Simulation summary

transition-state theory on ωB97M-V//r²SCAN+rVV10 run on OH-terminated amorphous SiO₂ (4.1 OH nm⁻²), reaction O-H* + HfCpCl3 → O-HfCl3* + CpH (HfCpCl3 = trichloro(cyclopentadienyl)hafnium) at a full inhibitor layer of (dimethylamino)trimethylsilane (bound by SiMe3(NMe2) + H* → SiC3H9* + C2H7N; 2.8 per nm²), 1.45 nm² cell, gas at 10 Pa (remark: not checked against measurements; a higher saddle may lie on the way; one patch of a glass that a learned potential made; the slab has a lower form; with estimated vibrations) finished: log10 of the net rate per site in s⁻¹, ignoring competing reactions (150 °C) = -28.9, log10 of the net rate per site in s⁻¹, ignoring competing reactions (250 °C) = -23.9, log10 of the net rate per site in s⁻¹, ignoring competing reactions (350 °C) = -20.5